Computed values

With r2SCAN+rVV10, we obtain for Nb2NiTe2Se4 (space group C2/m, monoclinic) a monolayer thickness between outermost atomic centers of 4.30 Å, a center-to-center distance between adjacent layers in the bulk of 6.69 Å and a nearest atom-pair distance across the interlayer gap of 3.76 Å.
Calculations on a Rb vacancy defect in Rb2Li2SiO4 (space group P-1, triclinic) (2i site, fractional coordinates 0.03, 0.15, 0.27, growth regime where this defect forms most readily) with r2SCAN with HSE06 band edges (remark: further charges may be stable) yield a formation energy ΔEf with the Fermi level at the center of the bandgap of -0.38 eV.
With r2SCAN with HSE06 band edges, we obtain for Sr vacancy in Sr9Cu2Zn4O14 (space group C2/m) (site 4i at 0.19 0 0.07) (remark: further charges may be stable) a ZPL of the conduction-band-to-defect transition (initial charge state -1) of 2.22 eV, a relaxation energy for electron capture in charge state -1 of 0.77 eV, a mean phonon energy Eph for capture of an electron by the -1 charge state of 55 meV, a lower-bound Huang-Rhys factor for capture of an electron by the defect with charge -1 of 13.9, a classical electron capture barrier for charge state -1 of 0.69 eV and an emission maximum assuming radiative electron capture by a center of charge -1 of 1.45 eV.
With r²SCAN, we obtain for a CaPtIn2(0 1 0) slab (space group Cmcm, orthorhombic) (Ca-terminated, with 2 In beneath) an E_surf of 0.82 J m-2.
Calculations on a disordered solid solution of Mg0.125Zn0.875SiP2 (space group I-42d, tetragonal) with HSE yield a calculated band gap with SOC of 2.00 eV and a calculated band-gap bowing of -0.09 eV.
With r2SCAN with HSE06 band edges, we obtain for a substitutional Si impurity at the As site in chernovite-(Y) (yttrium arsenate) (remark: further charges may be stable) an ε(0/-1) − Ev of 1.82 eV and an Ec − ε(0/-1) of 4.29 eV.
With r2SCAN with HSE06 band edges, we obtain for a substitutional Cl impurity at the O site in ordered Sn0.5Ge0.5O2 (space group I41md, tetragonal) (Wyckoff site 8b, x = 0, y = 0.19, z = 0.73) an ε(+1/0) − Ev of 3.04 eV and an Ec − ε(+1/0) of 0.01 eV.
Calculations on a NbCoRuZn(1 0 0) slab (space group F-43m, cubic) (terminated by a half-occupied layer of NbZn, with CoRu beneath) with r²SCAN yield a work function Φ of 3.77 eV.
With PBE0, we obtain for a substitutional Ga impurity at the Mg site in magnesium oxide (space group Fm-3m, cubic) an ε(+1/-1) − Ev of 6.07 eV.
With HSE, we obtain for an alpha-lanthanum sesquisulfide(2 0 1) slab (terminated by La (out of LaS), with a half-occupied layer of S, S (out of LaS), S, La (out of LaS), S, a half-occupied layer of S, S (out of LaS) and 4 La beneath, from the bulk band edges) a valence band maximum below the vacuum level of 5.50 eV.
Calculations on an ErPdTl(10-10) slab (space group P-62m, hexagonal) (ErPdTl-terminated, with Tl beneath and, on the other side, Tl-terminated, with Pd beneath) with r²SCAN yield an average surface energy of the two slab faces of 1.21 J m-2 and a mean direction-averaged surface stress (tensile positive) of 1.2 N/m.
With r2SCAN with HSE06 band edges, we obtain for N on S's site in Bi3In4S10 (space group P-1) (site 2i at 0.37 0.52 0.9, in the growth that favours it most) a formation energy ΔEf with the Fermi level at the center of the bandgap of 2.30 eV.
With r2SCAN+rVV10, we obtain for RbInGe2Br8 (space group P-1, triclinic) an E_form of -0.90 eV per atom.
With HSE, we obtain for a BaSrAuAs(3 3 1) slab (space group F-43m, cubic) (terminated by a half-occupied layer of Au, with Sr beneath, from the bulk band edges) a CBM depth below vacuum of 2.47 eV.
With r²SCAN, we obtain for Si on Ga's site next to a vacancy of Ga in CuAu-I ordered InGaAs2 (space group P-4m2) (an ordered alloy) (remark: Si_Ga–v_Ga(-2) can rearrange into a lower defect; Si_Ga–v_Ga can rearrange into a lower defect; v_Ga can rearrange into a lower defect) an Eb for (Si_Ga-Vac_Ga)^{-2} formed from Si_Ga^{+1} + Vac_Ga^{-3} (energy released on pairing) of 0.86 eV.
With r2SCAN+rVV10 with HSE06 band edges, we obtain for a substitutional Li impurity at the Mg site in AgMg2InSe4 (space group I-42m, tetragonal) (remark: further charges may be stable) an ε(0/-1) − Ev of 0.49 eV and an Ec − ε(0/-1) of 1.72 eV.